At the r2SCAN + T-matrix and Boltzmann transport level, interstitial Li in α-Ga2O3 in R-3c (charge +1, no free-carrier scattering, averaged over directions) (remark: this method missed its lab check on dopants that give free carriers; the defect's scattering is probably a little low) shows a defect density threshold for 10% suppression of κ_ph at T = 300 K of 1.8e+20 cm^-3.
According to r2SCAN + T-matrix and Boltzmann transport, P substituting for Al (P_Al) in 2H-AlN (off-site P, q = -2, direction-averaged, carrier scattering not included) (remark: this method missed its lab check on dopants that give free carriers; the defect's scattering is probably a little low) has a defect density threshold for 10% suppression of κ_ph at T = 300 K of 2e+18 cm^-3 and a defect density threshold for 50% suppression of κ_ph at T = 300 K of 2.9e+19 cm^-3.
According to HSE06 (partly with r2SCAN force constants) + T-matrix and Boltzmann transport, P substituting for O (P_O) in bixbyite In2O3 (relaxed off-site P, interstitial–vacancy-like configuration, defect charge +5, excluding scattering by free electrons and holes) (remark: the same calculation in r2SCAN missed its lab check on dopants that give free carriers; the defect's scattering is probably a little low; may not be converged in the phonon mesh; rough, as an atom is too loosely held to be harmonic) has a defect density threshold for 10% suppression of κ_ph at T = 300 K of 3.6e+18 cm^-3 and a defect density threshold for 50% suppression of κ_ph at T = 300 K of 7.1e+19 cm^-3.
According to HSE06 (partly with r2SCAN force constants) + T-matrix and Boltzmann transport, Ta on Al's site in alpha-Al2O3 in R-3c (charge +2, no free-carrier scattering, averaged over directions) (remark: the same calculation in r2SCAN missed its lab check on dopants that give free carriers; the defect's scattering is probably a little low; may not be converged in the phonon mesh) has a defect density threshold for 10% suppression of κ_ph at T = 300 K of 1.3e+19 cm^-3 and a defect density threshold for 50% suppression of κ_ph at T = 300 K of 2.3e+20 cm^-3.
At the PBEsol (partly with r2SCAN force constants) + T-matrix and Boltzmann transport level, the K interstitial (K_i) in c-Si (defects of charge +1, ignoring scattering from mobile carriers) (remark: the same calculation in r2SCAN missed its lab check on dopants that give free carriers) shows a defect density threshold for 10% suppression of κ_ph at T = 300 K of 9.9e+18 cm^-3 and a defect density threshold for 50% suppression of κ_ph at T = 300 K of 1.6e+20 cm^-3.
At the PBEsol (partly with r2SCAN force constants) + T-matrix and Boltzmann transport level, B substituting for C (B_C) in 4H-SiC (4H polytype, quasi-cubic C site, q = 0, spin moment 1 μ_B, isotropic average) (remark: the same calculation in r2SCAN missed its lab check; leaves out scattering by the defect's spin or reorientation; rough, as its electronic state depends on the k-points; the force constants are rough; sensitive to a small gap between the defect's levels) shows a defect density threshold for 10% suppression of κ_ph at T = 300 K of 9.4e+18 cm^-3 and a defect density threshold for 50% suppression of κ_ph at T = 300 K of 1.3e+20 cm^-3.
According to PBEsol (partly with r2SCAN force constants) + T-matrix and Boltzmann transport, Zr on B's site in zinc-blende BP in F-43m (charge +1, Zr relaxed off the site, no free-carrier scattering) (remark: the same calculation in r2SCAN missed its lab check on dopants that give free carriers; from a small supercell, whose images affect the defect strongly) has a defect density threshold for 10% suppression of κ_ph at T = 300 K of 8.4e+17 cm^-3 and a defect density threshold for 50% suppression of κ_ph at T = 300 K of 1.8e+19 cm^-3.
According to r2SCAN + T-matrix and Boltzmann transport, Si substituting for B (Si_B) in zinc-blende BAs (defects of charge +1, ignoring scattering from mobile carriers) (remark: this method missed its lab check on dopants that give free carriers) has a defect density threshold for 10% suppression of κ_ph at T = 300 K of 1.2e+18 cm^-3 and a defect density threshold for 50% suppression of κ_ph at T = 300 K of 1.5e+19 cm^-3.